La₂Ag₃GaAl₄ (P4̄m2), Ge dopant on a Ga site, sublattice concentration 1/4; r2SCAN; lattice constant a 4.416 Å; lattice parameter c 10.82 Å; average bond length at the dopant site (4 nearest neighbors) 2.645 Å; relative variation of the volume per atom -0.067 %
Sr2CaInN (P4/mmm), Ba substituting for Sr, 1 in 12; r2SCAN; lattice constant a 5.360 Å; lattice parameter c 4.868 Å; average bond length at the dopant site (2 nearest neighbors) 2.766 Å; relative variation of the volume per atom 1.103 %
Pd₃Al (P4/mbm); PBEsol; lattice constant a 5.388 Å; lattice parameter c 7.871 Å
MgScPt, (001) film, about 8 Å thick (on the ordered crystal's own axes); PBEsol; lattice constant a 4.092 Å; unit-cell parameter b 6.602 Å; average nearest-neighbor distance 2.632 Å; thickness t measured between outermost atomic centres 6.657 Å
chalcopyrite cadmium silicon arsenide, Hg dopant on a Cd site, sublattice concentration 1/10; r2SCAN; lattice constant a 5.916 Å; lattice parameter c 10.95 Å; average bond length at the dopant site (4 nearest neighbors) 2.653 Å; relative variation of the volume per atom 0.046 %
IrNi (R3̄m); r2SCAN; lattice constant a 2.653 Å; lattice parameter c 12.36 Å
Ni₅Ga₂Si (I4/mmm); r2SCAN; lattice constant a 3.640 Å; lattice parameter c 13.51 Å
In₂Ga₄AlSb₇ (Imm2), Te dopant on a Sb site (next to 1 Ga and 3 In), sublattice concentration 1/14; r2SCAN; lattice constant a 4.437 Å; unit-cell parameter b 31.27 Å; lattice parameter c 6.275 Å; average bond length at the dopant site (4 nearest neighbors) 2.881 Å; relative variation of the volume per atom 1.450 %